Computed values

Formula & Space group & Theory & Remark & Maximum zone-center phonon frequency (no LO-TO splitting) [cm-1] \\
\hline
PoGa$_2$S$_4$ & I4/m, No. 87 & DFT (r2SCAN) & without LO-TO splitting & 402 \\